At the r2SCAN+U level, orthorhombic Co<sub>3</sub>SrO<sub>6</sub> in C222<sub>1</sub>, No. 20 shows a volume per atom of 11.9 Å³/atom. When NaFeO2 (phase not stated) is measured, the density is 4.05 g/cm³. According to r2SCAN+U, NaFeO2 in Fd-3m has a density of 2.46 g/cm³.